Q: What does PBEsol give for $\mathrm{V_{F}}^{0}$ (5-fold site) in hexagonal rubidium hexafluorogermanate (space group #186) (36-atom cell, from the pure elements)?
A: The E$_{form}$ is 5.0 eV.

Q: What does WC give for a neutral Y-on-In antisite in a sheet of YInI6 (32-atom cell, from the pure elements) (remark: doubtful: it includes the strain energy of another functional's geometry)?
A: The E$_{form}$ is -4.0 eV.

Task: estimate the r2SCAN+SOC result for $\mathrm{V_{Hf}}^{0}$ (14-fold site) in ordered HfPdCuIn$_{0.5}$Ga$_{0.5}$ (space group #115) (32-atom cell, from the pure elements) (remark: doubtful: it includes the strain energy of another functional's geometry).
Answer: E$_{form}$ 1.5 eV

Q: What does PBEsol give for $\mathrm{H_{i}}^{0}$ in SnGe$_6$ (space group #166) (42-atom cell, Ge-rich)?
A: The E$_{form}$ is 1.1 eV.